First-principles data

Compound & Space group & Method & Result \\
\hline
PtGaS & P21 & r²SCAN shifted to the HSE06 gap & calculated absorption threshold measured from the band-gap energy 0.10 eV; direct absorption onset at α = 10 μm⁻¹ 1.04 eV; α_dir(589 nm) 30 per μm; ideal solar cell efficiency for a 0.5 μm thick absorber with direct absorption only 18.7 % \\
CoRh5Zn4 & P4/mmm & DFT (r2SCAN) & bulk elastic modulus 201 GPa \\
Sr & P63/mmc & DFT (r2SCAN) & enthalpy of formation 0.0 eV/atom \\
Fr2MoI6 & Fm-3m, No. 225 & r²SCAN+U+rVV10 & density of electronic states at εF 1.26 per eV per atom \\
Rh2PdB2 & Cc, No. 9 & DFT (r2SCAN) & intensity reflection coefficient at 450 nm 40 %; intensity reflection coefficient at 550 nm 43 %; intensity reflection coefficient at 633 nm 51 %; intensity reflection coefficient at 650 nm 53 % \\
ErNi4Au & F-43m, No. 216 & DFT (r2SCAN) & total magnetic moment μ_tot excluding 4f electrons 1.34 μB per formula unit; magnetisation excluding the 4f contribution 0.19 T; percentage spin polarisation at EF without 4f moments -69 \\
BaMg2GaSi & I4mm & DFT (r2SCAN) & unsigned quadrupole coupling constant (QCC) of Mg 3.31 MHz; max. NQR freq. (Mg) 0.943 MHz; electric field gradient Vzz at Ga -0.39 ×10²¹ V/m²; (Vxx − Vyy)/Vzz at the Ga site 0.00; unsigned quadrupole coupling constant (QCC) of Ga 1.63 MHz; max. NQR freq. (Ga) 0.815 MHz \\
La2NiAuN & P4/mmm, No. 123 & DFT (r2SCAN) & shear modulus G 34.4 GPa; tensile modulus 92.8 GPa; Poisson's ratio 0.35; volumetric mass density 8.90 g/cc; bulk modulus under hydrostatic loading 101 GPa; universal anisotropy index (5G_V/GR + KV/KR − 6) 0.35 \\